With HSE06, we obtain for a Sr–vacancy defect pair (Sr_Hf–V_O) in m-HfO₂ (charge +1, spin 1/2, on the O site with 3 Hf at a mean 2.08 Å, about C1 symmetry, nucleus: O with 2 Hf at 2.06 to 2.21 Å and 1 Sr at 2.34 Å, with the most spin) (remark: this charge is never the stable one) a l = 1 component of the spin population in the atom's PAW sphere of 0.583 electrons.